Computed values

LAK + Boltzmann transport with a constant mean free path predicts that shandite-type Ni3Sn2S2 (R-3m) (r2SCAN-optimized geometry) (remark: the same calculation in r2SCAN missed its lab check) has an ordinary RH (B ∥ a, B → 0, 295 K) of -1.27 ×10⁻¹⁰ m³/C, an ordinary part of the weak-field Hall coefficient at 295 K for H//c (RH < 0 if electron-like) of -3.56 ×10⁻¹⁰ m³/C and an orientation-averaged normal Hall coefficient at 295 K (low field, negative for n-type conduction) of -2.03 ×10⁻¹⁰ m³/C.

LAK + Boltzmann transport predicts that Zr-terminated CrB-type ZrSi(010) with a flat, clean surface (cut with its top layer 0.67 Å above the next (Si) layer, primitive surface cell) (remark: the same calculation in r2SCAN missed its lab check on pure metals) has a 1 − p, with p the Fuchs specularity parameter (0 for specular reflection) of 0.050, an excess resistivity × film thickness per surface, thick-film limit, mean over current directions of 1.76 μΩ cm nm, a resistivity increase due to surface scattering times film thickness, per surface, for thick films carrying current along [001] of 2.41 μΩ cm nm, a resistivity increase due to surface scattering times film thickness, per surface, for thick films carrying current along [100] of 1.12 μΩ cm nm, a degree of diffuse electron scattering 1 - p without relaxation (0 when purely specular) of 0.059 and a Δρ·d per surface, thick-film limit, p = 0 of 35.02 μΩ cm nm.

ωB97M-V//ωB97X-D3(BJ) gives the gas-phase dissociative electron attachment e⁻ + WCp(CO)2 → W(CO)2⁻ + Cp (remark: not checked against measurements; a ground state's spin is unsure; spin-contaminated) a thermodynamic threshold energy at 0 K of 3.49 eV.

transition-state theory on optB88-vdW//r2SCAN+rVV10 predicts that the reaction hexyne → C6H9* + H* (by C-H scission, with the H going to the surface's N; hexyne = 3-hexyne) on bare TiN(100) (1.16 nm² cell, gas at 10 Pa) (remark: r2SCAN+rVV10 missed its lab check on sticking probabilities; the product can fall back, so it assumes a further step that takes 1 s; with estimated vibrations) has a log10 of the site-normalised net rate (s⁻¹) at 150 °C, parallel reactions not considered of -9.7, a log10 of the site-normalised net rate (s⁻¹) at 250 °C, parallel reactions not considered of -10.4, a log10 of the site-normalised net rate (s⁻¹) at 350 °C, parallel reactions not considered of -10.9 and a log10 of the site-normalised net rate (s⁻¹) at 450 °C, parallel reactions not considered of -11.1.

transition-state theory on r2SCAN+rVV10 gives the reaction [C11H19O2]* + Ru(tmm)(CO)3 → [C11H19O2]Ru(tmm)(CO)2* + CO (Ru(tmm)(CO)3 = tricarbonyl(trimethylenemethane)ruthenium) at a full inhibitor layer of 2,2,6,6-tetramethyl-3,5-heptanedione (enol) (bound by Hthd + NH2* → C11H19O2* + NH3; 1.7 per nm²), less one molecule per cell, on amorphous Si3N4, surface groups: 4.3 NH2/nm² + 4.3 NH/nm² (1.16 nm² slab cell, gas phase at 10 Pa) (remark: not checked against measurements; an unconfirmed saddle; its edge-sharing tetrahedra may be unusually reactive; one patch of a glass that a learned potential made; the reference layer relaxed to a lower form; the slab has a lower form; with estimated vibrations) a log10 of the site-normalised net rate (s⁻¹) at 150 °C, parallel reactions not considered of -19.0, a log10 of the site-normalised net rate (s⁻¹) at 250 °C, parallel reactions not considered of -15.4 and a log10 of the site-normalised net rate (s⁻¹) at 350 °C, parallel reactions not considered of -12.9.

HSE06 ΔSCF on r2SCAN+rVV10 geometries gives a surface Si atom (bonded to 3 Si, and to In of the adsorbate; 1.2 Å below the adsorbate-free surface's top heavy atom; one of 2 alike) beside reacted InMe3 (split into CH3In (on Si) and 2 × CH3 (on Si)) on hydrogen-passivated Si(100)-2×1 surface with a single H on every dimer atom (adsorbate coverage of 0.85 per nm²) (remark: its lab check passed, but had no case like this; other products may be lower) a Si 2p3/2 core-electron binding energy (CEBE) from the adsorbate-free substrate's vacuum level on a scale anchored to one measured line of 103.72 eV and a Si 2p3/2 CLS relative to the substrate component of -0.19 eV.

DFT-PBEsol gives P42/nmc tetragonal HfO2, Er on 18.8% of cation sites, compensating O vacancies on 4.69% of O sites (stress-free, Hf26Er6O61 SQS supercell, one configuration) (remark: not checked against measurements; the tetragonal cell is distorted, and is tetragonal only on average; the cell is held, and may deform if free; nearer to cubic than to tetragonal) an average ion-clamped dielectric constant ε∞ of 4.99.

B2GP-PLYP-D3(BJ)//ωB97X-D3(BJ) predicts that gaseous ZrOCl2 (name: dichlorooxozirconium) (remark: not checked against measurements) has a vertical ionization energy of 11.69 eV, an adiabatic ionization energy (AIE) of 10.80 eV, an E(neutral) − E(anion) with both at the neutral equilibrium geometry of 1.84 eV, an adiabatic electron affinity (AEA) of 2.03 eV and a vertical detachment energy of the anion of 2.10 eV.

DFT (r2SCAN) gives an O atom (bonded to 3 In; 3.11 Å from the defect) (the higher in coupling of 2 such) at an O vacancy holding one H (charge -1; as H on metal; the missing O was bonded to 1 In, 1 Ga and 1 Zn; nearest metals In at 1.5 Å, Ga at 1.6 Å, Ga at 2.6 Å, Ga at 3.5 Å and Ga at 3.6 Å) in amorphous InGaZnO4 (remark: such values missed their lab check; a learned potential made the glass; the structure isn't a minimum in HSE06; metals trap two of the electrons, and in HSE06 such forms are almost never as stable as charge +1) a ¹⁷O quadrupolar coupling constant C_Q of 5.12 MHz and an EFG asymmetry parameter η of 0.80.

rev-vdW-DF2 gives an ordered monolayer of the phosphonic acid C11H25O4P (R-PO(OH)2 → RPO3H* + ½ H2, R = 11-hydroxyundecyl) on bare W(110) (4.72 molecules per nm², 1 per cell) (remark: this kind of calculation missed its lab check) a z_max(molecules) − z_max(uncoated surface), excluding H atoms of 15.6 Å.

r2SCAN-D4//ωB97X-D3(BJ) predicts that the gas-phase dissociative electron attachment e⁻ + GaEtCl2 → GaEtCl⁻ + Cl (remark: not checked against measurements) has a thermodynamic threshold energy at 0 K of 2.59 eV.

ωB97M(2)//PBE0-D3(BJ) predicts that the gas-phase reaction Zn(SMe)2 → Zn(SMe) + SMe (remark: not checked against measurements) has a bond dissociation enthalpy at 298 K of 322.2 kJ/mol.

HSE06 (relaxed in HSE06) gives one added water molecule (whole or as two hydroxyls) in amorphous In-Zn oxide (In:Zn = 1:3) (at a site beside a void where it rests at charge 0 as two hydroxyls, with O bonded to Zn at 2.05 Å, Zn at 2.10 Å, In at 2.15 Å, and O bonded to Zn at 2.04 Å, Zn at 2.08 Å, Zn at 2.10 Å) (remark: a learned potential made the glass; not checked against measurements, and a related check on crystals missed; one site in one model) an E(2 OH) − E(intact molecule) of -0.45 eV.

HSE06-D3(BJ)//r2SCAN+rVV10 predicts that 1-hexyne adsorbed on a-Al2O3 with a surface OH coverage of 7.2 per nm² (simulation cell cross-section 1.11 nm²) (remark: not checked against measurements; includes a surface proton's move; one patch of a glass that a learned potential made; the slab has a lower form) has an energy change on adsorption of the intact molecule (negative if bound) of -0.97 eV.

r2SCAN+rVV10//rev-vdW-DF2 gives CFO(a) → CF(a) + O(a) on the Ir(211) facet (remark: not checked against measurements) a ΔE of reaction with adsorbates at infinite separation of -0.09 eV.

HSE06 ΔSCF on r2SCAN+rVV10 geometries predicts that a surface O atom (bonded to H and Si, and to Al of the adsorbate; 3.4 Å below the adsorbate-free surface's top heavy atom) beside intact adsorbed AlMe3 on α-cristobalite SiO2(101) with 2.4 OSiMe3 and 2.4 OH per nm² (coverage 0.61 per nm²) (remark: its lab check passed, but had no case like this; one of several forms of this termination) has an O 1s core-electron binding energy (CEBE) from the adsorbate-free substrate's vacuum level on a scale anchored to one measured line of 538.84 eV and an O 1s CLS relative to the substrate component of 1.61 eV.

r2SCAN+rVV10 predicts that the reaction Mo(cht)(CO)3 → Mo(cht)(CO)3* (between the inhibitors; Mo(cht)(CO)3 = tricarbonyl(cycloheptatriene)molybdenum) at a full inhibitor layer of ethanol (bound by EtOH → C2H5O* + ½ H2; 5.9 per nm²), less one molecule per cell, on pristine Mo(110) (simulation cell cross-section 1.54 nm²) (remark: not checked against measurements; the inhibitors move aside, over an unknown barrier; the reference layer relaxed to a lower form; the top may be a constrained point on the way into the layer) has an apparent barrier (transition state vs. separated reactants) of 0.54 eV and an Ea from the adsorbed state of 1.15 eV.

RPBE//rev-vdW-DF2 gives CH3CHC adspecies on the Al termination of Al3Ta(110) (remark: the same calculation in rev-vdW-DF2 missed its lab check) a formation energy referenced to gas-phase CH4 and H2 of 3.83 eV.

r2SCAN+rVV10 predicts that a free-standing (110) film of 4 cation layers cut from rutile (P42/mnm) GeO2 (bare) (remark: not checked against measurements) has an average bond length in cation layer 1 from the surface (averaged over both surfaces) of 1.872 Å and an average bond length in cation layer 2 from the surface (averaged over both surfaces) of 1.888 Å.

r2SCAN+rVV10 on rescaled rev-vdW-DF2 geometries predicts that inward fluorine diffusion at CoSi2(111) (Si-terminated) (2.0 F nm⁻², initial state: lowest-energy site ≤ 2.58 Å deep, final state: lowest-energy site 2.58–5.16 Å deep) (remark: not checked against measurements; the thin clean slab is slightly more stable with its upper planes slid) has an overall classical barrier height (ZPE excluded) of 0.66 eV.

DD-PBE0 on r2SCAN geometries predicts that the Mo interstitial defect in hydrogenated amorphous silicon nitride with excess Si (SiN:H, 13 at.% H) (cell average, taking the minimum-energy configuration from each cell) (remark: not checked against measurements; the glass is a bond-switching model) has a (2+/1+) defect level above the top of the valence band of 0.89 eV and a (1+/0) defect level above the top of the valence band of 1.62 eV.

r2SCAN ΔSCF on r2SCAN+rVV10 geometries gives a C atom (bonded to 2 H, N and C) of intact adsorbed HNEtMe on NiSi(010) (clean surface, Pnma indexing, b = shortest axis) (adsorbate coverage of 0.89 per nm²) (remark: its lab check passed, but had no case like this; the thin slab distorts; the surface is metastable, as it has a lower form) a BE(C 1s) relative to the Fermi edge with single-line experimental calibration of 286.36 eV.

r2SCAN-D4/SMD//B3LYP-D4 gives the aqueous oxidation of the Ge-Si bond of Ge(OSiH3)(SiH3)2-SiH3 (a cluster model of SiGe under its native oxide) by peracetic acid (3 further explicit waters, etchant at 1 mol/L, multistep oxidation) (remark: this method missed its lab check; the change with temperature is unreliable; ωB97M-V's barriers for Ge and SiGe are far above those from measured etch rates) a log10 of the pseudo-first-order Eyring rate constant per bond in s⁻¹ at 80 °C and 1 mol/L etchant of 0.6.

PBE0-D3(BJ)//ωB97X-D3(BJ) predicts that the gas-phase electron-impact dissociative ionization C3H6 + e⁻ → CH3CHCH⁺ (rearranged) + H + 2e⁻ (parent molecule: propene) has a thermodynamic threshold energy at 0 K of 11.90 eV.

r2SCAN+rVV10 gives N on the O sublattice at the 180° domain boundary on (110) in polar orthorhombic HfO2 (Pca2_1, No. 29) (with the tetragonal pattern reversed and the polar layers in register, charge -1, defect at (0.25, 0.75, 0.25) of the non-polar parent's cell, 3-fold O site, one defect per 73 Å² of wall) a shortest bond length of N at its most favourable position at the domain wall of 2.00 Å, a N Bader charge at the energetically favored wall site of -1.70 e, a min. N bond length (preferred domain) of 2.00 Å and a Bader charge of N in its preferred domain of -1.71 e.

harmonic transition-state theory on optB88-vdW//rev-vdW-DF2 gives surface decomposition of SiH2N(CH3)2* to SiHN(CH3)2* + H* on the Si termination of TaSi2(10-12) (remark: the same calculation in rev-vdW-DF2 missed its lab check on barriers) a log10(k1/s⁻¹), forward step, T = 200 °C of 8.0, a log10(k1/s⁻¹), forward step, T = 300 °C of 8.9, a log10(k1/s⁻¹), forward step, T = 400 °C of 9.5 and a log10 kb (s⁻¹ per site, unit coverages) at 300 °C of 9.5.

DFT (r2SCAN) predicts that an In atom (bonded to 4 O; to 5 O without the defect; 2.38 Å from the defect) at an O vacancy (charge 0; the missing O was bonded to 3 In and 1 Zn; nearest metals In at 2.0 Å, In at 2.4 Å, Zn at 2.6 Å, In at 2.8 Å and Zn at 3.4 Å) in a-InZnO (In:Zn = 1:1) (remark: not checked against measurements; a learned potential made the glass; with the core hole its sign may differ) has an In 1s binding energy shift without final-state effects, relative to the In average in the defect-free film of 0.42 eV and a ΔEB(In 1s, initial state) with respect to the same site in the defect-free cell of -0.15 eV.

LC-ωPBE-D3(BJ)/SMD//B3LYP-D4 predicts that the reaction of NH3 with Ge(OH)2(SiH3)2 in water to give Ge(OH)2(NH2)(SiH3) and SiH4 (pure water as a continuum only, non-dissociated solutes at 1 mol/L) (remark: checked against only a few measurements) has a Gibbs free energy of reaction at 25 °C of -7.4 kJ/mol.

harmonic transition-state theory on r2SCAN+rVV10//rev-vdW-DF2 predicts that the reaction cyclo[C(CH3)(NCH3)N(CH3)Si]* → SiC(CH3)(NCH3)2* on Ru(10-11) (remark: the same calculation in rev-vdW-DF2 missed its lab check on barriers; only an estimate, as no saddle converged; further bonds break past the saddle) has a log10 of the reverse rate coefficient in s⁻¹ at 300 °C of -0.3.

scalar-relativistic LDA gives an isolated neutral P–Rb atom pair (lowest-lying state found, measured from the free-atom dissociation limit) (remark: not checked against measurements) a pair potential V(r) at r = 0.2 Å of 10340.8 eV, a pair potential V(r) at r = 0.25 Å of 6365.5 eV, a pair potential V(r) at r = 0.3 Å of 4139.5 eV, a pair potential V(r) at r = 0.35 Å of 2838.6 eV, a pair potential V(r) at r = 0.4 Å of 2039.1 eV and a pair potential V(r) at r = 0.45 Å of 1510.1 eV.

harmonic transition-state theory on optB88-vdW//rev-vdW-DF2 gives the dissociation of adsorbed SiCl into adsorbed Cl and Si on the Si-terminated IrSi(011) surface (lattice parameters b < a < c) (remark: the same calculation in rev-vdW-DF2 missed its lab check on barriers; the saddle is mainly another motion than the bond's breaking) a log10(k1/s⁻¹), forward step, T = 200 °C of 8.8, a log10(k1/s⁻¹), forward step, T = 300 °C of 9.5, a log10(k1/s⁻¹), forward step, T = 400 °C of 9.9 and a log10 kb (s⁻¹ per site, unit coverages) at 300 °C of 7.6.

ωB97M-V//ωB97X-D3(BJ) gives the gas-phase dissociation TaF5(PMe3)⁻ → TaF5⁻ + PMe3 (remark: not checked against measurements) a dissociation energy D_0 of 0.70 eV.